A-type La$_2$O$_3$, Hf$_\text{La}$–O$_\text{i}$ complex, charge +2, spin 1/2, about C1 symmetry, nucleus: La with 8 O at 2.34 to 3.03 Å, 2.77 Å from the atom with the most spin / HSE (remark: the isotropic part lacks core polarization) / principal ¹³⁹La hyperfine value (smallest in size): -14.3 MHz / principal ¹³⁹La hyperfine value (middle in size): -15.6 MHz / principal ¹³⁹La hyperfine value (largest in size): -18.2 MHz